Crystal & Symmetry & Case & Theory & Remark & Result \\
\hline
K2HCl & P4/mbm & on the lattice of Tl2HCl & HSE06@PBE & - & calculated minimum direct band gap 4.958 eV \\
Co1 Fe2 Pd1 & P4/mmm & -3% biaxial strain in the (001) plane & vdW-DF-cx & - & calculated band-gap energy 0.00 eV \\
Mo2 Re1 S8 W1 & P-6m2 & +1.2% biaxial strain in the (0001) plane & GFN1-xTB (tight binding) & doubtful: it relaxed to a cell whose proportions differ from the given one's by over 8% & mean density of states in a window of roughly ±0.4 eV centred on E_F 0.200 states/eV per atom; strain energy 3.056 meV per atom; average in-plane stress (σ_xx + σ_yy)/2 (tensile > 0) 2.343 GPa \\
Co1 Pd1 & P-3m1 & - & DFT (PBE) & - & intraband plasma energy for polarisation parallel to the c axis 5.066 eV; ρ × λ (directional average) 7.758 10⁻¹⁶ Ω m²; (ρλ)_ab 6.689 10⁻¹⁶ Ω m²; (ρλ)_c 11.40 10⁻¹⁶ Ω m² \\
Ge5C3 & P-43m & - & SCAN & - & volume per atom 14.5 Å3/atom \\
MgZnO2 & P3m1 & +2.4% biaxial strain in the (0001) plane & DFT (PBE) & - & strain energy 7.967 meV per atom; average in-plane stress (σ_xx + σ_yy)/2 (tensile > 0) 4.230 GPa \\
VSnS4 & Cmmm & at 1 GPa & SevenNet-0 (machine-learned potential) & - & volume per atom 20.8 Å3/atom \\
B4 Co2 Fe1 Ni1 & Amm2 & - & DFT (PBEsol) & - & calculated band-gap energy 0.00 eV \\
C8 Pb1 Si7 & P3m1 & at 4 GPa & DFT-LDA & - & relative volume variation -1.855 % \\
HgGeSe2 & - & sheet & DFT-LDA & doubtful & E_vac − E_VBM 5.66 eV \\
Co1 Mo2 Ni1 Si8 & P2/m & - & SCAN & - & mean density of states in a window of roughly ±0.4 eV centred on E_F 0.292 states/eV per atom \\
Sb1 Sc1 Se1 Te2 & - & sheet & DFT (PBEsol) & - & lattice parameter a 4.060 Å; mean distance to the closest neighbouring atom 2.866 Å; thickness d from the bottommost to the topmost atom 6.826 Å; minimum distance from Se to its nearest neighbors 2.847 Å; largest Se–ligand distance in the first coordination shell 3.017 Å \\
Cd1 Te2 Zn1 & R3m & - & r2SCAN meta-GGA & - & theoretical density 5.647 g cm⁻³; mean distance to the closest neighbouring atom 2.699 Å; lattice parameter a 4.471 Å; lattice constant c 22.07 Å; minimum nearest-neighbour distance for Cd 2.798 Å \\
Al1 As4 Ga3 & Amm2 & at 2 GPa & PET-OMat-S (machine-learned potential) & without LO-TO splitting & highest optical phonon frequency at Γ 361 cm-1 \\
HZO & P-4m2 & at 4 GPa & HSE06@PBE & - & calculated band-gap energy 6.29 eV \\
Au3 O4 V1 & C2/c & - & PBE+U & - & volume per atom 18.9 Å3/atom \\
Si4 Ti1 W1 & Amm2 & - & r2SCAN meta-GGA & - & volume per atom 13.9 Å3/atom \\
Ge1 Mg2 O6 Si1 & R3 & - & MACE-MPA-0+D3(BJ) (machine-learned potential) & - & formation energy per atom -2.68 eV per atom \\
Si2 Sn1 & P6/mmm & - & DFT (PBEsol) & doubtful: it relaxed to a cell whose proportions differ from the given one's by over 8% & formation energy per atom 0.35 eV per atom \\
Ag1 Ga1 Mn1 Pt1 & F-43m & - & PW91 & - & mean density of states in a window of roughly ±0.2 eV centred on E_F 0.453 states/eV per atom; avg. Fermi velocity v_F 6.447 10⁵ m/s; spin polarisation in the vicinity of the Fermi level -24.66 %; highest spin magnetic moment among all atomic sites 3.744 μB \\
Bi1 Nb1 O6 Pb2 & Amm2 & - & MACE-MPA-0 (machine-learned potential) & - & volume per atom 17.6 Å3/atom \\
Ga1 N7 Sc6 & Immm & -0.5% biaxial strain in the (100) plane & DFT (PBE) & - & calculated minimum direct band gap 0.437 eV \\
In1 Pb2 & I4/mmm & - & SCAN & - & mean density of states in a window of roughly ±0.2 eV centred on E_F 0.510 states/eV per atom; avg. Fermi velocity v_F 12.44 10⁵ m/s \\
Hg1 Pb2 Sn1 & Cm & - & DFT (PBEsol) & - & volume per atom 27.5 Å3/atom \\
Ti2GaC MAX phase & P63/mmc & - & r2SCAN meta-GGA & - & mean density of states in a window of roughly ±0.2 eV centred on E_F 0.320 states/eV per atom \\
hafnium disulfide & - & sheet & MS2 & - & hole eff. mass (directional harmonic avg.) 0.268 m₀ \\
InGa5N6 & Cm & +1% uniaxial strain along [001] & PET-OMAD-S (machine-learned potential) & - & volume per atom 12.1 Å3/atom \\
molybdenum disulfide & - & sheet & MACE-MPA-0+D3(BJ) (machine-learned potential) & without LO-TO splitting & highest optical phonon frequency at Γ 460 cm-1 \\
Au1 Cu2 Sb1 & F-43m & - & SCAN & - & mean density of states in a window of roughly ±0.2 eV centred on E_F 0.417 states/eV per atom; avg. Fermi velocity v_F 5.308 10⁵ m/s \\
zinc silicon nitride & R3m & - & MS2 & - & volume per atom 10.4 Å3/atom \\
Ba2 Hg1 O4 Zn1 & P4/mmm & - & PET-OMat-S (machine-learned potential) & - & incompressibility 53 GPa \\
Ge5Si3 & P3m1 & +0.5% biaxial strain in the (0001) plane & Tersoff (force field) & - & volume per atom 21.8 Å3/atom \\